Simulation summary

ωB97M-V//ωB97X-D3(BJ) predicts that the splitting of Ge(NH₂)₂⁺ in vacuum into neutral Ge(NH₂) and the NH₂ cation (remark: not checked against measurements) has a dissociation energy at 0 K of 6.02 eV. ωB97M-V//ωB97X-D3(BJ) predicts that the gas-phase dissociation TiCpH⁻ → TiCp⁻ + H (remark: not checked against measurements; a ground state's spin is unsure; more diffuse functions might bind the anion more) has a dissociation energy at 0 K of 2.89 eV.